cadmium indate (space group I4<sub>1</sub>/amd), Tl-on-Cd substitution (TlCd), 1-in-4 replacement; BLYP (remark: doubtful); net spin moment of the cell: 0.110 μB; largest spin moment on one atom: 0.027 μB
Ca<sub>2</sub>FeSbO<sub>6</sub> (space group P2<sub>1</sub>/c), neutral Ca vacancy (VCa), 40 atoms per supercell, pure elements as reference; DFT-PBEsol (remark: not the ground state); formation energy: 7.36 eV
NiCu<sub>4</sub>(101) surface (space group I4/mmm), 9.9-Å-thick slab; r²SCAN+rVV10; density of states within about 0.2 eV of the Fermi level: 0.549 states/eV per atom
La<sub>3</sub>P<sub>2</sub>S (space group P-3m1); optB86b-vdW; density of states within about 0.2 eV of the Fermi level: 0.321 states/eV per atom
Mg15Sb (space group P-6m2), Cu substituting for Mg (site 2 of 5), 1 in 45; DFT-r2SCAN; substitution energy: 0.24 eV
YNb2Fe2 (space group I4/mmm), neutral N interstitial, 25-atom cell; optB88-vdW; density of states within about 0.4 eV of the Fermi level: 0.793 states/eV per atom
BaYPt<sub>2</sub>(110) surface (space group P4/mmm), 10.1-Å-thick slab; DFT-PBEsol (remark: doubtful); density of states within about 0.2 eV of the Fermi level: 0.488 states/eV per atom
Fe<sub>3</sub>CoNi(110) surface (space group P4mm), 5.2-Å-thick slab; vdW-DF-C09; net magnetic moment: 2.10 μB/atom
NiBi2O6 (space group P42/mnm), (001) surface, 19.5 Å film; DFT-PBEsol; work function: 5.26 eV
Ti<sub>2</sub>Mo<sub>2</sub>N<sub>3</sub> (space group I4/mmm), neutral N vacancy (VN) (next to 4 Mo and 2 Ti), supercell size: 35 atoms; DFT-r2SCAN; density of states within about 0.4 eV of the Fermi level: 0.461 states/eV per atom
Ni<sub>4</sub>S(001) surface (space group P-42<sub>1</sub>c), 7.5-Å-thick slab; DFT-r2SCAN; density of states within about 0.2 eV of the Fermi level: 1.256 states/eV per atom
indium oxide(001) surface (space group C2/m), 19.8-Å-thick slab; DFT-PBEsol; ionization energy: 6.53 eV; vs experimental value: In2O3 (Ia-3): ionisation energy 8.15 eV